Computed values

BaPdBi2O6 (No. 146) by BEEF-vdW => ΔHf -1.3 eV/atom
YScIn2N4 (P-42m) by r2SCAN => ΔHf -0.9 eV/atom
ordered AgZnInTe0.5Se2.5 (No. 1) by PET-OMAD-S (machine-learned potential) => ΔHf -0.4 eV/atom
half-Heusler LuPtBi by PET-OMAD-S (machine-learned potential) => ΔHf -1.0 eV/atom
ordered Sc0.875Ga0.125N (No. 139) by PBEsol => ΔHf -1.8 eV/atom
CaCdH2O2F2 (No. 6) by LDA => ΔHf -2.3 eV/atom
CsGaH2 (No. 63) by TM => ΔHf -0.3 eV/atom
Nb5Cu (P4/mmm) by PET-OMat-S (machine-learned potential) => ΔHf 0.0 eV/atom
ordered Zn0.75Hg0.25Se0.5S0.25Te0.25 (No. 6) by r2SCAN+D4 (remark: doubtful: it includes the strain energy of another functional's geometry) => ΔHf -0.6 eV/atom
Sr2CuPdCl8 (Fmmm) by PBEsol (remark: not the ground state) => ΔHf -1.5 eV/atom
ordered BaAuAgSn0.5Ge1.5 (No. 5) by PBEsol => ΔHf -0.5 eV/atom
LaLuAg2O2 (No. 74) by rev-vdW-DF2 (remark: doubtful: it includes the strain energy of another functional's geometry) => ΔHf -2.1 eV/atom
V3FeO6 (R3) by r2SCAN => ΔHf -2.4 eV/atom
Sn2Zn3Te5 (No. 119) by r2SCAN => ΔHf -0.3 eV/atom
Pt8PdAu3 (C2/m) by r2SCAN => ΔHf 0.0 eV/atom
SrLi2 (No. 191) by PBEsol => ΔHf 0.1 eV/atom
IrCuAl2 (No. 186) by LDA => ΔHf -0.5 eV/atom
ordered SiSe1.5S0.5 (No. 4) by LDA => ΔHf -0.5 eV/atom
LiTaF6 (No. 225) by PBEsol => ΔHf -3.2 eV/atom
HfRh6Ga (P4/mmm) by PBEsol => ΔHf -0.5 eV/atom
Ta3MoN2 (No. 156) by AM05 => ΔHf -0.9 eV/atom
ScTiIrGa (No. 99) by vdW-DF => ΔHf -0.7 eV/atom
BaLaCuO4 (No. 107) by PBEsol+D3(BJ) (remark: doubtful: it includes the strain energy of another functional's geometry) => ΔHf -2.3 eV/atom
ordered Mo0.5W0.5SiC2 (No. 156) by r2SCAN => ΔHf 0.1 eV/atom